{"compound": "PuTlKCl6", "space_group": "P-31c", "method": "r2SCAN+rVV10", "average volume per atom [Å^3/atom]": 33.0}
{"compound": "C15H9BrCl2O", "space_group": "P21", "method": "r2SCAN+rVV10", "NN C–H separation [Å]": 1.08, "NN C–O separation [Å]": 1.22, "C–C nearest-neighbor distance [Å]": 1.35, "NN C–Cl separation [Å]": 1.73, "NN C–Br separation [Å]": 1.89}
{"compound": "CuCaP2", "space_group": "Fmm2", "method": "r2SCAN meta-GGA", "L* value": 66, "colour parameter a*": 3, "CIELAB b* (+ yellow, − blue)": 4, "CIELAB chroma": 5}
{"compound": "C10H12Br4CoN2", "space_group": "P-1", "method": "r2SCAN+rVV10", "electron effective mass at 2° from the a axis [m₀]": 8.2}